Computed values

V3CrPt4 (I4/mmm) by PET-OMat-S (machine-learned potential) => volume 14 Å3/atom
YB4 (P4/mbm), Cl at the B position (site 2 of 3), 1 of 32 replaced by GGA-PBEsol => substitution energy E_sub 5.1 eV
HfZrNi2Ge2 (Pmn21) by PET-OMat-S (machine-learned potential) => shear sound speed (polycrystalline) 2.524 km/s, Debye temperature Θ_D from the average sound velocity 337.3 K
Ga2Al4AsSb5 (P3m1), Mg at the Al position (site 2 of 4), 1 of 16 replaced by r²SCAN (remark: doubtful: the moment doesn't fit the electron count, so bands are partly filled on this k-mesh) => total spin moment m_s of the cell 0.542 Bohr magnetons, maximum local spin moment 0.050 Bohr magnetons
NiAgSe3 (010) surface (C2/m), 17.3 Å slab by DFT-LDA => E_vac − E_F 5.2 eV
Mg2SiO4 (Fd-3m), Rh substituting for Mg, 1 in 8 by HSE => cell parameter a 8.109 Å, doped-site bond distance d_avg, averaged over the 6 nearest neighbours 2.142 Å, volume change per atom 1.792 %
Ti2InS (R3m), O at the S position, 1 of 7 replaced by BLYP => DOS within ~0.4 eV of E_F 0.724 states/eV per atom
Ta2W (001) surface (Cmcm), 9.2 Å slab by mBEEF => computed E_g 0.0 eV
In2GaSb3 (P2_1), Cd at the Ga position, 1 of 4 replaced by BEEF-vdW (remark: doubtful: it includes the strain energy of another functional's geometry) => substitution energy E_sub 0.5 eV
Sr15TaO16 (Im-3m) by r²SCAN (remark: doubtful) => maximum local spin moment 0.086 Bohr magnetons
SrCaIn2Al2TeSe7 (P1) by GGA-PBEsol => electron effective mass 0.23 m_0
Sn2Ge3S2Se3 (Cm), neutral S vacancy (5-fold site), 50-atom cell by GGA-PBEsol => average outward displacement of the defect's nearest neighbors -0.137 Å, greatest distance moved by any host atom 0.280 Å